amorphous Zn55Si25W20 oxide by r2SCAN (remark: a learned potential made the glass) => static dielectric constant 8.99
amorphous Zn68W20In12 oxide by r2SCAN (remark: a learned potential made the glass) => static dielectric constant 13.5
a-As50Sb7Sn10Te33 by r2SCAN with HSE06's shift (remark: a learned potential made the glass; this method failed a lab check: Tauc gap, between like materials) => calculated Tauc gap 0.303 eV
a-Ge16Se50Te34 by r2SCAN+rVV10 (remark: a learned potential made the glass) => density 4.814 g/cm³, Young's modulus 16.6 GPa, mean coordination 2.38, mean bond length 2.509 Å, formation energy -0.0459 eV/atom
Fe0.7Si0.2Ta0.1 metallic glass by r2SCAN (remark: a learned potential made the glass) => density 8.368 g/cm³, mean coordination 12.5, mean bond length 2.611 Å, formation energy -0.0601 eV/atom
a-S28Si22Te50 by r2SCAN (remark: a learned potential made the glass) => static dielectric constant 10.9
a-Nb0.5La0.29Hf0.21O2.105 by r2SCAN with HSE06's shift (remark: a learned potential made the glass) => calculated Tauc gap 4.48 eV, refractive index at 633 nm 2.121
B21Co79 metallic glass by r2SCAN (remark: a learned potential made the glass) => density 8.355 g/cm³, mean coordination 12.2, mean bond length 2.396 Å, formation energy 0.0334 eV/atom
a-Ge18S72Si10 by HSE06 (remark: a learned potential made the glass) => calculated gap without tail states 3.29 eV
amorphous Si61B39 oxide by r2SCAN with HSE06's shift (remark: a learned potential made the glass) => calculated Tauc gap 8.44 eV, refractive index at 633 nm 1.474
amorphous Al60Si20Y20 oxynitride with 30% N by r2SCAN (remark: a learned potential made the glass) => static dielectric constant 10.3
a-Ge20Se48Te32 by r2SCAN+rVV10 (remark: a learned potential made the glass) => density 4.721 g/cm³, Young's modulus 15.7 GPa, mean coordination 2.45, mean bond length 2.499 Å, formation energy -0.0721 eV/atom
a-Ge49S13Sb7Se31 by r2SCAN with HSE06's shift (remark: a learned potential made the glass; this method failed a lab check: Tauc gap, between like materials) => calculated Tauc gap 0.841 eV
a-As5Ge25S40Te30 by r2SCAN with HSE06's shift (remark: a learned potential made the glass; this method failed a lab check: Tauc gap, between like materials) => calculated Tauc gap 1.05 eV
amorphous Sn65Ga35 oxide by r2SCAN with HSE06's shift (remark: a learned potential made the glass) => refractive index at 633 nm 2.051
a-Sb52Se48 by r2SCAN with HSE06's shift (remark: a learned potential made the glass) => refractive index at 1550 nm 4.158
a-Ga25In15Se60 by r2SCAN+rVV10 (remark: a learned potential made the glass) => density 5.097 g/cm³, Young's modulus 38.5 GPa, mean coordination 3.37, mean bond length 2.539 Å, formation energy -0.600 eV/atom
a-Zn0.67W0.2In0.13O1.465 by r2SCAN with HSE06's shift (remark: a learned potential made the glass) => refractive index at 633 nm 2.055
a-Si–N–H (37 at.% Si, 51 at.% N and 12 at.% H, 2.571 g/cm3) by r2SCAN+rVV10 (remark: a learned potential made the glass) => Young's modulus 194 GPa, mean bond length 1.761 Å, formation energy -0.944 eV/atom, pressure -6.9 GPa
a-Ga15Ge21S64 by HSE06 (remark: a learned potential made the glass) => calculated gap without tail states 2.93 eV
a-Al0.32B0.31Si0.25Zr0.12O1.685 by r2SCAN (remark: a learned potential made the glass) => static dielectric constant 5.63
a-SiAlYOxNy (Si:Al:Y = 57:30:13, O:N = 85:15) by r2SCAN (remark: a learned potential made the glass) => static dielectric constant 7.70
non-crystalline (ZrO2)0.5(PbO)0.39(TiO2)0.11 by r2SCAN with HSE06's shift (remark: a learned potential made the glass) => calculated Tauc gap 3.27 eV, refractive index at 633 nm 2.324
amorphous Co60Fe26B14 by r2SCAN (remark: a learned potential made the glass) => density 8.181 g/cm³, mean coordination 12.3, mean bond length 2.461 Å, formation energy 0.0409 eV/atom
a-SiLaBOxNy (Si:La:B = 54:40:6, O:N = 65:35) by r2SCAN+rVV10 (remark: a learned potential made the glass) => density 4.470 g/cm³, Young's modulus 91.8 GPa, mean coordination of the cations 5.15, mean bond length 2.149 Å, formation energy -2.61 eV/atom
amorphous Al45Si25Y25B5 oxide by r2SCAN (remark: a learned potential made the glass) => static dielectric constant 8.68
a-Sn0.44Al0.3Si0.14In0.12O1.79 by r2SCAN+rVV10 (remark: a learned potential made the glass) => density 5.221 g/cm³, Young's modulus 123 GPa, mean coordination of the cations 5.20, mean bond length 1.965 Å, formation energy -2.31 eV/atom
a-Zn0.55Ge0.28W0.17O1.62 by r2SCAN (remark: a learned potential made the glass) => static dielectric constant 10.8
a-SiBOxNy (Si:B = 78:22, O:N = 22:78) by r2SCAN (remark: a learned potential made the glass) => static dielectric constant 7.41
a-La0.5Sr0.32Zr0.18O1.43 by r2SCAN with HSE06's shift (remark: a learned potential made the glass) => calculated Tauc gap 4.89 eV, refractive index at 633 nm 2.010
a-Zn0.54In0.3Si0.1Ga0.06O1.28 by r2SCAN with HSE06's shift (remark: a learned potential made the glass) => refractive index at 633 nm 1.981
a-B–N–H (35 at.% B, 35 at.% N and 30 at.% H, 2.895 g/cm3) by r2SCAN with HSE06's shift (remark: a learned potential made the glass; this method failed a lab check: refractive index) => refractive index at 633 nm 2.150